At the DFT-HSE06 level, cubic Laves phase PuAl₂ shows a calculated widest band gap in the vicinity of the Fermi level of 0.247 eV, a calculated energy gap between occupied and unoccupied states of 0.247 eV and a largest local spin magnetic moment μ_spin of 5.221 μB. In the lab, it shows a band gap of 0 eV (MgCu2 type, metallic, no gap).
According to optB86b-vdW, cubic RhNiGe in F4̄3m has an atomic volume of 15 Å³ per atom.